* RhPdP (P4/nmm), on the lattice of RhPdAs: DFT (PBEsol) C33 239.9 GPa, C44 15.31 GPa, Poisson's ratio (Hill) 0.346
* ScSbS (P4/nmm): HSE06 hybrid DFT (remark: doubtful) theoretical lowest direct bandgap 0.532 eV
* Pt2CoCr (P4/mmm): DFT (PBEsol) (remark: doubtful) total magnetic moment per atom 0.28 Bohr magnetons per atom
* Al5GaPAs2Sb3 (Cm): SevenNet-0 (machine-learned potential) mean atomic volume 26.0 Å³ per atom
* cobalt(III) selenide (Co2Se3) (P2_1/m), under uniaxial strain of -0.5% in the [001] direction: PET-OMat-S (machine-learned potential) mean atomic volume 17.3 Å³ per atom
* TaP (I41md), +1.6% uniaxial strain along [110], other dimensions held: r2SCAN meta-GGA E_strain 5.683 meV atom⁻¹, longitudinal stress in uniaxial tension (+) or compression (−) 7.034 GPa
* U4B3C5 (Pmm2): SG4 density of states N(E) averaged over approximately EF ± 0.4 eV 1.141 states/eV per atom
* NbPt3S4Se4 (P-6m2): rev-vdW-DF2 heat of formation -0.18 eV/atom